At the HSE06+D3 level, WMoSSe3 (P2/m) shows a mean interlayer spacing ⟨d⟩ of 6.494 Å.